Computed values

RPBE at r²SCAN's lattice gives Si-site As adjacent to Si-site Mg in 4H-SiC (4H structure, charge state -1, defect point group C1) (remark: the structure may be metastable in r2SCAN) an interatomic distance d_Mg–C from the defect Mg, averaged over 4 adjacent C atoms of 2.078 angstrom.